Computed values

r2SCAN meta-GGA predicts that the (011) surface of Ta3TiLiN5 (Cmcm) has a work function of 4.08 eV.